First-principles data

1. diffusion of the Cu vacancy along the (112)[1-10] symmetric tilt grain boundary in θ-CuAl2: RPBE (remark: not checked against measurements) segregation energy relative to the same defect in bulk CuAl<sub>2</sub> (negative = favourable) -0.69 eV
2. diffusion of the Cu self-interstitial along the metastable form of the coincidence interface of Al-terminated θ-CuAl2(001) with Ta-terminated WC-type TaN(0001), matched at 3:15 surface cells, rotated by 15°, TaN strained by 0.1% and -3.7%: DFT (PBEsol) (remark: the same calculation in r2SCAN missed its lab check; an idealized interface; the clean interface may be only metastable) segregation energy relative to the same defect in bulk CuAl<sub>2</sub> (negative = favourable) -1.06 eV